First-principles data

La5ThW2O13Cl5 (P-1), (100) surface
functional: r²SCAN+rVV10
ionization potential: 6.51 eV

magnesium zinc tin oxide (MgZnSnO4) (P4122, No. 91)
functional: r2SCAN
density: 5.64 g/cm³
energy above competing phases: -16 meV/atom
cohesive energy: 4.68 eV/atom

PbLa7GaAl7O24(101) (P1, No. 1)
functional: r2SCAN
surface energy: 1.45 J/m²

SiC (Pbca, No. 61)
functional: HSE06
net moment: 0.00 μB per atom

Sc2GeO5 (Cmcm, No. 63)
functional: r2SCAN
net moment: 0.00 μB per atom

Mg2Pd6B (Fm-3m)
functional: r2SCAN
net moment: 0.00 μB per atom

CdSb2O6 (P42/mnm, No. 136)
functional: r²SCAN+rVV10
energy of formation: -1.56 eV per atom

LuSbBr3 (P-3, No. 147)
functional: HSE06
calculated band gap: 1.62 eV

Sc4Ge2AsSe(01-15) (R-3m, No. 166)
functional: r2SCAN
surface energy: 0.96 J/m²

Sr4Sb2O (I4mm, No. 107)
functional: HSE06
calculated least direct gap: 1.71 eV

intermetallic V3RuPd4 (Pmmm, No. 47)
functional: r2SCAN
volume: 14.2 Å³ per atom

niobium gallium germanide (Nb5GaGe3) (P63/mcm, No. 193), (11-20) face
functional: r2SCAN
work function: 4.26 eV

BaYHO2 (P4/mmm, No. 123)
functional: HSE06
calculated band gap: 3.82 eV

silver chromium fluoride (AgCr2F7) (Pnma, No. 62)
functional: r2SCAN
bulk modulus: 50 GPa

Li4Ca4Sb3As (Pmn21)
functional: the study of doping limits (r²SCAN+rVV10, against HSE06's band edges)
p-type doping limit above the valence-band top: -0.95 eV
n-type doping limit below the conduction-band bottom: -0.29 eV

LiCuCdGeS4 (I-4, No. 82)
functional: HSE06+D3
energy of formation: -0.74 eV per atom